First-principles data

1. bare Co(0001), surface Co atom (bonded to 9 Co, and to C of the adsorbate; 0.1 Å above the adsorbate-free surface's top heavy atom; one of 3 alike) beside reacted SiMe3(NHSiMe3) (split into C5H16NSi2 (on Co) and CH3 (on Co)), coverage 0.68 per nm²: r²SCAN+rVV10 (remark: other products may be lower) shortest Co-Co bond distance 2.43 Å, longest Co–Co bond length 2.49 Å, interatomic distance of the Co-C bond (substrate to adsorbate) 2.16 Å